Calculations on wurtzite AlN with 16.7% B on the cation sublattice ((0001) film at 0% biaxial strain, one quasi-random Al40B8N48 cell, uniform polarization reversal through the layered hexagonal structure) with DFT (LDA) (remark: not checked against measurements) yield a polarisation switching barrier of 366.6 meV per formula unit and an end-point energy difference of the switching path (final minus initial) at fixed dopant arrangement of 1.2 meV per formula unit.
Calculations on Sn-alloyed polar Pca2₁ ZrO₂ with Sn on 6.25% of cation sites (stress-free, one quasi-random Zr30Sn2O64 cell, uniform polarization reversal with oxygen crossing the cation planes, through Pbcm) with DFT (r2SCAN) (remark: not checked against measurements) yield a polarisation switching barrier of 143.6 meV per formula unit, an end-point energy difference of the switching path (final minus initial) at fixed dopant arrangement of 0.2 meV per formula unit and a ½ΔP on switching, c-axis component of 70.8 μC cm⁻².
Calculations on polar orthorhombic (Pca21) ZrO2 with Mg on 3.12% of the cation sites and compensating vacancies on 1.56% of the O sites ((001) film at 0% biaxial strain, one quasi-random Zr31MgO63 cell, uniform polarization reversal with the polar and spacer layers swapping roles) with DFT (LDA) (remark: not checked against measurements) yield a polarisation switching barrier of 39.4 meV per formula unit, an end-point energy difference of the switching path (final minus initial) at fixed dopant arrangement of 20.7 meV per formula unit and a ½ΔP on switching, c-axis component of 52.0 μC cm⁻².
Calculations on polar orthorhombic (Pca21) ZrO₂ with Zn on 6.25% of the cation sites and compensating vacancies on 3.12% of the O sites (stress-free, one quasi-random Zr30Zn2O62 cell, uniform polarization reversal with the polar and spacer layers swapping roles) with r2SCAN+rVV10 (remark: not checked against measurements) yield a polarisation switching barrier of 27.7 meV per formula unit, an end-point energy difference of the switching path (final minus initial) at fixed dopant arrangement of 24.1 meV per formula unit and a ½ΔP on switching, c-axis component of 43.2 μC cm⁻².
Calculations on polar orthorhombic (Pca21) ZrO₂ with Al on 6.25% of the cation sites and compensating vacancies on 1.56% of the O sites ((111) film at +2% biaxial strain, one quasi-random Zr30Al2O63 cell, uniform polarization reversal with oxygen crossing the cation planes, through Pbcm) with DFT (r2SCAN) (remark: not checked against measurements; the polar phase is strongly distorted) yield a polarisation switching barrier of 160.4 meV per formula unit, an end-point energy difference of the switching path (final minus initial) at fixed dopant arrangement of 14.0 meV per formula unit and a ½ΔP on switching, c-axis component of 81.8 μC cm⁻².
With DFT (LDA), we obtain for the noncentrosymmetric orthorhombic Pca2₁ polymorph of Hf₀.₅Zr₀.₅O₂ ((001) film at +3% biaxial strain, one quasi-random Hf16Zr16O64 cell, lowest unconstrained path found for polarization reversal in 32 formula units) (remark: not checked against measurements; the path passes a structure below both polar states; its saddle is one of uniform reversal) a polarisation switching barrier of 13.2 meV per formula unit.
Calculations on wurtzite GaN with 33.3% In on the cation sublattice ((0001) film at 0% biaxial strain, one quasi-random Ga32In16N48 cell, uniform polarization reversal through the layered hexagonal structure) with DFT (LDA) (remark: not checked against measurements) yield a polarisation switching barrier of 524.4 meV per formula unit, an end-point energy difference of the switching path (final minus initial) at fixed dopant arrangement of 0.1 meV per formula unit and a ½ΔP on switching, c-axis component of 126.5 μC cm⁻².
Calculations on (Ca, Hf)-codoped w-AlN with Ca on 25% and Hf on 25% of cation sites (stress-free, one quasi-random Al24Ca12Hf12N48 cell, uniform polarization reversal through the layered hexagonal structure) with r2SCAN+rVV10 (remark: not checked against measurements) yield a polarisation switching barrier of 103.3 meV per formula unit, an end-point energy difference of the switching path (final minus initial) at fixed dopant arrangement of -9.3 meV per formula unit and a ½ΔP on switching, c-axis component of 94.7 μC cm⁻².